Simulation summary

| formula | space group | case | method | remark | work function φ [eV] |
|---|---|---|---|---|---|
| FeCo3Pd2 | P-3m1 | (10-10) surface, 6.8 Å film | GGA-PBEsol | - | 4.9 |
| TaW2Mo | Imm2 | (010)-oriented surface, 6.7 Å film | HSE | - | 4.9 |
| Ba2ZnIn | Fm-3m | (110)-oriented surface, 14.5 Å film | GGA-PBEsol | - | 2.7 |
| VCu2 | I4/mmm | (101)-oriented surface, 9.8 Å film | r²SCAN+D3(BJ)-ATM | - | 4.5 |
| VS | Pnma | (110) surface, 8.3 Å film | vdW-DF-cx | - | 4.2 |
| Nb2Si | I4/mcm | (101)-oriented surface, 7.8 Å film | HSE | - | 3.9 |
| Zr2Co3Al | P63/mmc | (10-10) surface, 4.4 Å film | HSE03 | doubtful | 3.4 |
| TaRhP | Pnma | (001)-oriented surface, 10.7 Å film | GGA-PBEsol | - | 4.4 |
| TaV2Ru | F-43m | (110)-oriented surface, 6.5 Å film | r²SCAN | - | 4.7 |
| NbPdZn2 | P4/mmm | (110)-oriented surface, 8.1 Å film | r²SCAN | - | 4.4 |
| TiPd | P4/mmm | (110) surface, 3.9 Å film | SCAN+rVV10 | - | 4.1 |
| MnGe2 | I4/mcm | (101)-oriented surface, 13.2 Å film | optB86b-vdW | doubtful | 4.6 |
| Ni3ZnAl2 | P4/mmm | (110)-oriented surface, 4.1 Å film | GGA-PBEsol | - | 4.7 |
| LaAg4Al2 | - | (100) film, about 10 Å thick (on the ordered crystal's own axes), with Au for the outermost Ag | HSE | - | 4.1 |
| Ta2S | - | vanadium replacing tantalum (13-fold site) in a sheet, 12.5% V | r²SCAN+D3(BJ)-ATM | doubtful | 4.0 |
| MgPtAgGa | F-43m | (110)-oriented surface, 11.1 Å film | HISS | - | 4.5 |
| Gd2Tl | P63/mmc | (11-20)-oriented surface, 5.4 Å film | GGA-PBEsol | - | 3.2 |
| Co3Ag2Cu2 | I4mm | (100)-oriented surface, 4.0 Å film | GGA-PBEsol | - | 4.3 |
| Zr4NS | - | (110)-oriented film, about 8 Å thick ({100} on the underlying tetragonal axes), with O for the outermost S | HISS+SOC | - | 3.1 |
| Au2SnSb | R3m | (11-20)-oriented surface, 6.2 Å film | vdW-DF-cx | - | 4.5 |
| Nb2Se | P4/nmm | sheet, 3 layers | HSE06+D3(BJ) | - | 3.9 |
| HfZr3S8 | - | As_S center (next to 3 Zr) in a sheet, 1 in 24 | r²SCAN | - | 6.5 |
| Rh8Co | I4/mmm | (110)-oriented surface, 11.3 Å film | HSE | not the ground state; doubtful: the run may have ended in a false, metastable or unconverged electronic or spin state | 4.5 |
| Ta3Ru4Al | R-3m | (11-20)-oriented surface, 4.4 Å film | GGA-PBEsol | - | 4.5 |